When tetragonal Ir4HfCa2Ge3 [No. 115] is calculated with r²SCAN, the density of states at the Fermi level is 0.43 per eV per atom.

When TiMnCo2Ir2In2 [P-4m2] is calculated with r²SCAN, the Vzz(Ti) is 0.30 ×10²¹ V/m², the EFG asymmetry parameter η at the Ti site is 0.00, the magnitude of CQ(Ti) is 1.78 MHz, the highest NQR transition frequency for Ti is 0.382 MHz, the Vzz(Mn) is -0.24 ×10²¹ V/m² and the EFG asymmetry parameter η at the Mn site is 0.00.

When tetragonal Al2Ti2Sc [No. 127] is calculated with r²SCAN, the worst-axis ρ0λ is 34.6 ×10⁻¹⁶ Ω m².

When orthorhombic Hf5FeTe3 [No. 62] is calculated with r²SCAN, the mean net atomic charge of Fe from Bader analysis is -2.07 e, the mean net atomic charge of Hf from Bader analysis is 1.09 e and the mean net atomic charge of Te from Bader analysis is -1.12 e.

When monoclinic Pb2Cs2S3 [No. 14] is calculated with r2SCAN+rVV10, the energy separation between the two highest valence bands is 0.68 eV.

When rhombohedral nickel hexafluorosilicate [No. 148] is calculated with r2SCAN+U, the Vzz(Ni) is -0.199 ×10²¹ V/m², the EFG asymmetry parameter η at the Ni site is 0.00, the magnitude of CQ(Ni) is 0.778 MHz, the highest NQR transition frequency for Ni is 0.389 MHz, the Vzz(Si) is -0.12 ×10²¹ V/m² and the EFG asymmetry parameter η at the Si site is 0.00.

We ran r2SCAN+rVV10 on rhombohedral In4CdP4Se [No. 160] and found that its elastic constant C11 is 113 GPa, its elastic constant C12 is 46.7 GPa, its elastic constant C13 is 40.3 GPa, its elastic constant C33 is 122 GPa, its elastic constant C44 is 24.3 GPa and its elastic constant C14 is -9.8 GPa.

We ran r2SCAN+rVV10 on Fr2US3 [C2/m] and found that its U–S nearest-neighbor distance is 2.75 angstrom and its Fr–S nearest-neighbor distance is 3.31 angstrom.

When tetragonal Ga5W2 [No. 127] is calculated with r²SCAN, the Vzz(W) is -23.6 ×10²¹ V/m² and the EFG asymmetry parameter η at the W site is 0.35.

We ran r²SCAN on Mg5In4Sn [P4/mmm] and found that its V/N is 23 A^3/atom.

We ran r2SCAN+rVV10 on tetragonal CsI2 [No. 139] and found that its E above hull is 38 meV per atom, its atomization energy per atom is 2.43 eV/atom, its calculated density is 4.13 g/cc and its formation enthalpy with spin-orbit coupling is -1.189 eV/atom.

We ran r²SCAN on orthorhombic Al2GaRh [No. 63] and found that its incompressibility is 123 GPa.